Computed values

With r2SCAN+rVV10, we obtain for the reaction O-AlMe2* + O3 → O-AlMe(OOOMe)* (oxidant's insertion; following O-H* + AlMe3 → O-AlMe2* + CH4; the grafted Al is bonded to one O and one OH of the surface) on α-cristobalite SiO2(101) terminated by 4.9 non-geminal single silanol groups per nm² (surface supercell of 1.63 nm²) an Al-O bond length of the newly formed bond in the product of 1.83 Å and a C-O bond length of the newly formed bond in the product of 1.45 Å.